First-principles data

LDA gives Cu4C4N4Se3S (R3m, rhombohedral) (remark: doubtful: it includes the strain energy of another functional's geometry) an energy of mixing from CuCNS and CuCNSe in the R3m structure of 1.274 meV/atom.